Computed values

formula  symmetry  case  method  theoretical minimum direct band gap [eV]
Mg5S3SeTe  Imm2  at 0.5 GPa  r²SCAN0  3.855